Simulation summary

1. RhAl (rhodium aluminide) (Pm-3m), freestanding (110) thin film (t = 2.32 nm), 11 monolayers, 300 K, transport along [001]: RPBE on rescaled r2SCAN geometries (remark: not checked against measurements) width-normalised Sharvin conductance GSh/W 15.3 G₀/nm, ballistic conductance normalised to cross-sectional area 0.505 ×10¹⁵ S/m², ballistic conductance per area normalized to the bulk value 1.05, CRTA conductivity divided by the bulk value at identical τ 0.878
2. amorphous HfO2 surface bearing 6.7 OH groups per nm², MoO2Cl2 adsorbed on a full inhibitor layer of trimethoxy(propyl)silane (bound by Si(nPr)(OMe)3 + H* → SiC5H13O2* + CH4O; 2.5 per nm²), less one molecule per cell,, at a gas pressure of 10 Pa, in a 1.19 nm² simulation cell: transition-state theory on rev-vdW-DF2//r2SCAN+rVV10 (remark: not checked against measurements; one patch of a glass that a learned potential made; with estimated vibrations) log10 of the equilibrium site occupancy (fraction of sites) by the intact molecule at 400 °C, neglecting reactions -3.5
3. CuAl2 (copper dialuminide) (I4/mcm), disorder due to antisite defects, long-range order parameter S = 0.51, with 1 fully ordered and 0 fully disordered: PBEsol (remark: the lattice partly rebuilt itself on relaxing; a cell changed shape, which a film might not allow) typical Cu–Cu nearest-neighbor distance 2.48 angstrom, typical separation of Cu from its nearest Al neighbour 2.46 angstrom, typical Al–Al nearest-neighbor distance 2.68 angstrom
4. a-InGaZnO4 (low density, 5.53 g/cc), O atom (bonded to 1 In, 1 Ga and 1 Zn; 3.94 Å from the defect) at interstitial H (charge -1; as a hydroxyl; nearest metals Ga at 2.3 Å, Zn at 2.6 Å, In at 2.8 Å, In at 2.8 Å and Zn at 2.9 Å): HSE06 on r2SCAN geometries (remark: such values missed their lab check; a learned potential made the glass; it may ionize in a larger cell; metals trap two of the electrons, and in HSE06 such forms are almost never as stable as charge +1; includes a lasting rearrangement of the glass) ¹⁷O quadrupolar coupling constant C_Q 4.06 MHz
5. 2H-tungsten disulfide, Ni substituting for W (Ni_W): DD-RSH-CAM (remark: a lower state may be missing; this method missed its lab check on levels) ZPL energy for electron capture by the 0 charge state 1.18 eV, lattice relaxation energy for electron capture by the 0 charge state 0.05 eV, vertical emission energy for radiative electron capture by the 0 state 1.13 eV, PL FWHM (300 K, electron capture, initial charge 0) 0.12 eV
6. the gas-phase dissociative electron attachment e⁻ + [InBr3]2 → InBr3⁻ + InBr3: PBE0-D3(BJ)//ωB97X-D3(BJ) (remark: not checked against measurements) thermochemical threshold Eth(0 K) -1.27 eV
7. amorphous TiO2 surface bearing 4.1 OH groups per nm², reaction O-[C5H13O2Si]* + MoO2Cl2 → O-MoOCl2(O[C5H13O2Si])* at a full inhibitor layer of trimethoxy(propyl)silane (bound by Si(nPr)(OMe)3 + H* → SiC5H13O2* + CH4O; 2.0 per nm²), less one molecule per cell,, 1.46 nm² supercell: optB88-vdW//r2SCAN+rVV10 (remark: not checked against measurements; from a constrained structure, not a true saddle; one patch of a glass that a learned potential made) ETS − E(separated reactants) -0.17 eV, reaction barrier from the adsorbed state 1.04 eV
8. TiN (titanium nitride) (Fm-3m), neutral N monovacancy (V_N), chemical-potential range limited by precipitation of the pure elements or by vacancies forming spontaneously, without other compounds as competing phases: optB86b-vdW on r2SCAN geometries (remark: not checked against measurements) E_f (Ti-rich) 0.00 eV, E_f (N-rich) 2.52 eV